SnGe [Pmma, #51] by AM05 => atomic volume 29.0 Å^3/atom